Calculated properties

Task: estimate the rev-vdW-DF2 result for ordered In0.5Al0.5Sn in P4/mmm.
Answer: mean atomic volume 25 Å3/atom

Q: What does TM give for CeTaSbO in P4/nmm?
A: The mean atomic volume is 20 Å3/atom.